an O vacancy with added NH near the interface of monoclinic HfO2(001) on amorphous SiO2, 0.2 Å into the monoclinic HfO2 from interface 1
functional: TASK
remark: one site in one model; a metastable level in HSE06; involves a charge at which the stack's own anions bond to each other; the same calculation in HSE06 missed its lab check
(+2/+1) charge transition level above the VBM of monoclinic HfO2: 0.47 eV